Calculated properties

## GeLa6S2Te3 (C2/m), (010) surface plane, 19.3 Å thick layer
r2SCAN+D3(BJ)-ATM+SOC results
work function: 2.40 eV

## BaMn2Ge2 (I4/mmm), (101) surface, 7.7 Å film
r²SCAN results
work function: 3.51 eV

## Mg5Au3 (I4/mcm), (101) surface, 11.9 Å film
r2SCAN+SOC results
work function: 3.85 eV

## AsBaGe, thin (11-20)-oriented layer, approximately 9 Å thick, with Al on the outermost As sites
HSE06 results
work function: 3.35 eV

## OSc6Sn2 (Fm-3m), (111) surface plane, 5.1 Å thick layer
HSE06 results
work function: 3.80 eV

## HfRhScZn (P4mm), (110) surface plane, 4.6 Å thick layer
LDA results
work function: 3.51 eV

## HfTi2Al2, (100) film, about 7 Å thick (on the ordered crystal's own axes), with In for the outermost Al
HSE12s results
work function: 4.04 eV

## Pd2Pt7 (P-31m), (0001) surface plane, 13.5 Å thick layer
LDA results
work function: 6.09 eV

## BaInRh2 (R-3m), (11-20) surface plane, 11.5 Å thick layer
HSE06 results
work function: 3.14 eV

## ZrNiGe (Pnma), (100) surface, 13.0 Å film
LDA results
work function: 4.69 eV

## Au4LaMgZn2 (R-3m), (10-10) surface plane, 6.4 Å thick layer
r²SCAN results
work function: 3.78 eV

## Nb2O3 (C2/c), (100) surface, 8.2 Å film
GGA-PBEsol results
work function: 4.08 eV